Calculated properties

the Σ25 (534)[11-2] symmetric tilt grain boundary in diamond-cubic Si
functional: DFT (r2SCAN)
remark: from thin grains and few k-points, so it can be tenths of an eV off
calculated Eg: 0.98 eV